Simulation summary

Compound	Case	Functional	Remark	Result
rock-salt Al<sub>0.75</sub>Sc<sub>0.25</sub>N co-doped with 2.08 at.% Zn and 2.08 at.% Zr (cation basis)	fully relaxed, single Al<sub>34</sub>Sc<sub>12</sub>ZrZnN<sub>48</sub> SQS	r2SCAN+rVV10	-	Zr effective coordination number 5.9; mean interatomic distance from Zr to its bonded neighbors 2.142 Å; N effective coordination number 5.8; mean interatomic distance from N to its bonded neighbors 2.085 Å
perovskite SrZrO3 with 2 Ga for Zr and 1 O vacancy in 8 formula units	lowest arrangement found, stress-free, space group Amm2	r2SCAN+rVV10	not checked against measurements	effective coordination number (ECoN) of Zr 6; maximum zirconium offset with respect to its site in the ideal structure 0.03 Å; ⟨Ga–X⟩ bond length 1.937 Å; smallest nearest-neighbor distance around Ga 1.864 Å; effective coordination number (ECoN) of Ga 4.9; maximum gallium offset with respect to its site in the ideal structure 0.17 Å